DFT results

| formula | symmetry | case | theory | remark | result |
|---|---|---|---|---|---|
| As3 Sb2 Sc6 Te1 | C2/m | neutral Sc$_\text{Sb}$ defect, 36 atoms per supercell | r²SCAN+SOC | - | density of states within about 0.4 eV of the Fermi level 0.450 states/eV per atom |
| Li2 Si1 Zn1 | P-3m1 | Al$_\text{Zn}$ defect, 1 out of 18 | HSE06 hybrid DFT | - | density of states within about 0.4 eV of the Fermi level 0.059 states/eV per atom |
| Nb3 S4 | P6$_3$/m | Ta$_\text{Nb}$ defect, 1 out of 12 | r2SCAN meta-GGA | - | density of states within about 0.4 eV of the Fermi level 0.415 states/eV per atom |
| Al1 Co1 Ge1 | P4/nmm | - | HSE06 hybrid DFT | - | density of states within about 0.4 eV of the Fermi level 0.426 states/eV per atom |
| La3AuGa3Ge2 | P31m | - | GGA-PBEsol | - | density of states within about 0.4 eV of the Fermi level 0.465 states/eV per atom |
| La1 O12 Ta4 | Im-3m | Sb$_\text{Ta}$ defect, 1 out of 8 | vdW-DF-C09 | - | density of states within about 0.4 eV of the Fermi level 0.361 states/eV per atom |
| As3 Bi1 La6 Te2 | P-1 | - | DFT-LDA | - | density of states within about 0.4 eV of the Fermi level 0.363 states/eV per atom |
| Mo1 Se8 Ti2 W1 | Imm2 | - | HSE06+D3(BJ) | - | density of states within about 0.4 eV of the Fermi level 0.152 states/eV per atom |
| Ge2 Ni1 Pd1 Pt2 | P-4m2 | - | r2SCAN meta-GGA | - | density of states within about 0.4 eV of the Fermi level 0.233 states/eV per atom; energy of mixing from PtNiGe and PtPdGe in the P4/nmm structure 20.50 meV/atom |
| Nb2PtNi | P4/mmm | - | r2SCAN meta-GGA | - | density of states within about 0.4 eV of the Fermi level 0.698 states/eV per atom |
| Co2 Fe1 Ge2 | Pmma | - | GGA-PBEsol | doubtful: it relaxed to a cell whose proportions differ from the given one's by over 8% | density of states within about 0.4 eV of the Fermi level 0.870 states/eV per atom; spin polarisation near the Fermi level -28.46 %; largest spin moment on one atom 2.184 μB |
| Pd4Ag3Cu | C2/m | Au substituting for Ag (next to 4 Ag and 8 Pd), 1 in 12 | HSE06 hybrid DFT | - | density of states within about 0.4 eV of the Fermi level 0.316 states/eV per atom |